Calculated properties

With r²SCAN, we obtain for Cd6S3Se2Te [P-4m2, no. 115] (remark: doubtful) a hole effective mass (harmonic mean over directions) of 0.618 mₑ. With HSE06, we obtain for Ca2PbSnO6 [P21/c] a hole effective mass (harmonic mean over directions) of 1.124 mₑ and a frequency of the highest optical mode at Γ in the computed cell of 685.3 cm⁻¹. With PBEsol, we obtain for Al3Ga2P4As [Imm2, no. 44] a hole effective mass (harmonic mean over directions) of 0.267 mₑ, a GH of 46.89 GPa, a Young's modulus (Voigt–Reuss–Hill average) of 118.4 GPa, a νH of 0.262 and a Vickers hardness (empirical model) of 7.080 GPa. Calculations on Y2CaF8 [C2/m, no. 12] with r²SCAN (remark: doubtful) yield a hole effective mass (harmonic mean over directions) of 6.054 mₑ. Calculations on Zn4SSeTe2 [R3m, no. 160] with rMS-RPBEl yield a hole effective mass (harmonic mean over directions) of 0.251 mₑ. With r²SCAN, we obtain for tristrontium aluminate (Sr3Al2O6) [I4/mmm, no. 139] a hole effective mass (harmonic mean over directions) of 1.085 mₑ. With r2SCAN+rVV10, we obtain for Al4C2SSe [I-4, no. 82] a hole effective mass (harmonic mean over directions) of 0.460 mₑ. Calculations on TaLaMg2O6 [C2/m, no. 12] with r2SCAN+D3(BJ) (remark: doubtful) yield a hole effective mass (harmonic mean over directions) of 1.684 mₑ. Calculations on AlB4N3P2 [Imm2, no. 44] with r²SCAN yield a hole effective mass (harmonic mean over directions) of 0.428 mₑ. With rev-vdW-DF2, we obtain for ZnCd4S5 [I-4m2, no. 119] a hole effective mass (harmonic mean over directions) of 0.281 mₑ. With r²SCAN, we obtain for Al3In2P5 [Imm2, no. 44] a hole effective mass (harmonic mean over directions) of 0.330 mₑ. With LDA, we obtain for CrMgBa2O6 [Fm-3m, no. 225] (remark: doubtful) a hole effective mass (harmonic mean over directions) of 1.720 mₑ. With MS2, we obtain for Ag2SrTe2 [P-3m1, no. 164] a hole effective mass (harmonic mean over directions) of 0.230 mₑ. With r2SCAN+rVV10, we obtain for zinc metatitanate (ZnTiO3) [Cmc21, no. 36] a hole effective mass (harmonic mean over directions) of 1.837 mₑ and a ΔE (vs. R-3 phase) of 63.14 meV atom⁻¹. With PBEsol, we obtain for SrLi2I4 [C2/m, no. 12] a hole effective mass (harmonic mean over directions) of 0.845 mₑ, a GH of 4.15 GPa, a Young's modulus (Voigt–Reuss–Hill average) of 11.09 GPa, a νH of 0.337 and a longitudinal wave speed cL in a polycrystal of 2.095 km s⁻¹. Calculations on Nb2Mg3O8 [R-3m, no. 166] with PBEsol (remark: doubtful) yield a hole effective mass (harmonic mean over directions) of 2.424 mₑ. Calculations on Sr2CaBr6 [R-3m, no. 166] with SOGGA yield a hole effective mass (harmonic mean over directions) of 1.080 mₑ. With PBEsol, we obtain for CsScS2O8 [P-3m1] (remark: doubtful) a hole effective mass (harmonic mean over directions) of 3.052 mₑ. With rev-vdW-DF2, we obtain for PtSn2S6 [C2/m, no. 12] a hole effective mass (harmonic mean over directions) of 0.425 mₑ. Calculations on CaB2GeO6 [R-3, no. 148] with LDA yield a hole effective mass (harmonic mean over directions) of 2.837 mₑ, a GH of 75.98 GPa, a Young's modulus (Voigt–Reuss–Hill average) of 195.3 GPa, a single-crystal elastic constant C11 of 347.8 GPa and a single-crystal elastic constant C12 of 107.6 GPa. With HSE06, we obtain for SrH4O2Br2 [C2/m, no. 12] (remark: doubtful) a hole effective mass (harmonic mean over directions) of 2.397 mₑ. Calculations on LiCsSeO4 [F-43m, no. 216] with WC (remark: doubtful) yield a hole effective mass (harmonic mean over directions) of 2.418 mₑ. With LDA, we obtain for scandium niobate (ScNbO4) [C2/m, no. 12] (remark: doubtful) a hole effective mass (harmonic mean over directions) of 5.215 mₑ. With r²SCAN, we obtain for In2MgSeS3 [P1, no. 1] a hole effective mass (harmonic mean over directions) of 0.574 mₑ, a frequency of the highest optical mode at Γ in the computed cell of 344.1 cm⁻¹ and an energy of mixing ΔE_mix (reference states: MgIn2Se4 and MgIn2S4, both in space group I-4) of 1.694 meV atom⁻¹.